Calculated properties

formula & case & theory & remark & ΔRA relative to the clean boundary [fΩ m²] & RA product [fΩ m²] & mean electron reflection probability [%] & ballistic Landauer conductance per unit area [×10¹⁵ S/m²] \\
\hline
Si at the Σ11(113)[1-10] STGB in bcc Mo & substituting for Mo, 1.01 solute atoms per nm² & PBEsol + Landauer transport & the same calculation in r2SCAN missed its lab check on pure metals' clean boundaries; may not be converged & 0.028 & 0.845 & 51.6 & 0.6104 \\